Computed values

Formula	Space group	System	Theory	Remark	Result
In2ClBr	-	nanosheet	GGA-PBEsol	-	m_e* 0.30 mₑ
CuSbF4	Cmmm, No. 65	at a pressure of 12 GPa	GGA-PBEsol	-	atomic volume 12.9 Å3/atom
Mo2CuAl	P4/mmm	-	PET-OMat-S (machine-learned potential)	-	wavenumber of the lowest-lying optical phonon at the Brillouin zone centre (negative if imaginary) 117.2 cm-1
Pb2ZrTiO6	P4/mmm	-	GGA-PBE	doubtful	m_e* 0.27 mₑ
SnGe2SiO8	P3, No. 143	-	GGA-PBEsol	-	heat of formation -1.87 eV/atom
Sn4Te3Se	-	nanosheet, in the Ge4Te3Se lattice	DFT-LDA	doubtful	WF 3.87 eV
Ag3Cu3Sn2	R3m, No. 160	-	revPBE	doubtful: it includes the strain energy of another functional's geometry	heat of formation 0.15 eV/atom
CdZnVO4	P4_322, No. 95	-	r2SCAN meta-GGA	-	magnetization M 0.14 μB per atom
Sr2ScNbO6	P4/mmm, No. 123	-	GGA-PBE	doubtful	m_e* 0.42 mₑ
HfTiO2	R-3m	at 15 GPa	GGA-PBEsol	-	calculated bandgap 0.00 eV
Ni2GeSi	P4/mmm, No. 123	-	AM05	doubtful: it relaxed to a cell whose proportions differ from the given one's by over 8%	calculated bandgap 0.00 eV
Zr3TiN4	P4/mmm	-0.75% biaxial strain in the (001) plane	GGA-PBE	-	wavenumber of the lowest-lying optical phonon at the Brillouin zone centre (negative if imaginary) 138.4 cm-1